Calculated properties

## zinc selenide (ZnSe) (P42/mnm)
DFT-PBEsol results
calculated Eg: 1.37 eV
experiment: ZnSe (phase not stated): band gap = 2.7 eV (300 K, direct; zincblende and wurtzite not distinguished)

## hafnium bismuth antimonide (HfBiSb) (Pma2), SL with (m, n) = (2, 2)
DFT-r2SCAN results
Bi–neighbour distance averaged over the 5 closest atoms: 3.075 Å

## intermetallic Ce2NiZn3 (Pmm2)
DFT-PBEsol results
formation energy: -0.26 eV/atom

## nickel gallium telluride (Ni3GaTe2), nanosheet
PBEsol+DMFT results
largest screened d-shell local moment in the paramagnetic phase: 0.080 μ_B
largest instantaneous d-shell magnetic moment: 0.997 μ_B
quasiparticle mass renormalisation: 1.319

## intermetallic Mn2CoIn (F-43m)
TASK results
remark: not the ground state
density of states N(E) averaged over approximately EF ± 0.4 eV: 0.785 states/eV per atom
DOS spin polarization near EF: -59.96 %
highest spin magnetic moment among all atomic sites: 3.958 μ_B

## rubidium silver cadmium selenide (RbAgCdSe2) (I-4m2)
MS-PBEl results
electron effective mass m*: 0.19 m₀

## yttrium germanide (YGe3) (Cmcm)
MS2 results
remark: doubtful: it includes the strain energy of another functional's geometry
formation energy: -0.52 eV/atom

## intermetallic TiMnCo4Sn2 (P4/mmm), SL with (m, n) = (1, 1)
PET-OMat-S (machine-learned potential) results
B0: 156 GPa